First-principles data

At the r²SCAN+U level, Ac2MnO4 (P42/ncm) shows a computed minimum direct band gap of 1.48 eV. According to r²SCAN+U, Ca₂WO₅ (Pna2₁, orthorhombic) has a computed minimum direct band gap of 3.73 eV.